Computed values

compound, symmetry, case, functional, density-of-states mass of the holes by G0W0 [mₑ]
hexagonal RbNbS2, P-6m2, "start: r²SCAN, carriers: holes", "G₀W₀@r2SCAN, with spin-orbit coupling where it matters, at 300 K", 0.64
orthorhombic Ca2SnGeTe4, Cmmm, "start: r²SCAN, carriers: holes", "G₀W₀@r2SCAN, with spin-orbit coupling where it matters, at 300 K", 0.09